Simulation summary

r2SCAN+rVV10 gives Ta5WTe2 (P4mm) a theoretical density of 13.75 g/cm^3, an E_hull (compound itself excluded from the hull) of 40 meV per atom, an E_coh per atom of 7.07 eV/atom and a total DOS at the Fermi energy of 0.51 per eV per atom. r²SCAN gives KAuF4 (potassium tetrafluoroaurate) (Cc) a theoretical density of 4.20 g/cm^3 and an E_coh per atom of 3.21 eV/atom. When KAuF4 (KBrF4 type, I4/mcm) is measured, the density is 5.07 g/cm³ (powder, X-ray density). r²SCAN predicts that Fe2Ir (I4/mmm) has a theoretical density of 12.97 g/cm^3, an E_hull (compound itself excluded from the hull) of 11 meV per atom, an E_coh per atom of 5.65 eV/atom and a total DOS at the Fermi energy of 0.50 per eV per atom. GGA-PBE predicts that CaNiC2 (Amm2) has a theoretical density of 4.02 g/cm^3, an E_hull (compound itself excluded from the hull) of -25 meV per atom, an E_coh per atom of 5.77 eV/atom and a total DOS at the Fermi energy of 0.16 per eV per atom. r²SCAN gives Na2TeO3 (sodium tellurite) (P63) a theoretical density of 4.16 g/cm^3 and an E_coh per atom of 3.73 eV/atom. r2SCAN+D4 predicts that NH4P (P21/c) has a theoretical density of 1.23 g/cm^3. r2SCAN+rVV10 predicts that KPbNbTcO6 (P4mm) has a theoretical density of 7.01 g/cm^3, an E_hull (compound itself excluded from the hull) of -8 meV per atom and an E_coh per atom of 5.66 eV/atom. PBE+U gives Li2MnCrO4 (C2/c) a theoretical density of 4.13 g/cm^3. r2SCAN+D4 gives Sb4Se3S3 (Pmc21) a theoretical density of 5.21 g/cm^3 and an E_hull (compound itself excluded from the hull) of 8 meV per atom. r²SCAN gives MnFeCoB (F-43m) a theoretical density of 7.90 g/cm^3, an E_hull (compound itself excluded from the hull) of 537 meV per atom, an E_coh per atom of 4.51 eV/atom and a total DOS at the Fermi energy of 0.48 per eV per atom. r2SCAN+rVV10 predicts that LiNb(AsO4)2 (C2/m) has a theoretical density of 4.21 g/cm^3 and an E_coh per atom of 5.02 eV/atom. r2SCAN+rVV10 predicts that Pb2IBrF2 (P4mm) has a theoretical density of 7.62 g/cm^3, an E_hull (compound itself excluded from the hull) of 5 meV per atom and an E_coh per atom of 3.60 eV/atom.